Computed values

Task: estimate the r²SCAN result for ZnAgRbS2 (Cmme).
Answer: atomic volume 25.2 Å3/atom

Q: What does PBEsol give for the (110) face of Ni4PdFe (C2/m) (12.8 Å film)?
A: The vacuum work function is 4.81 eV.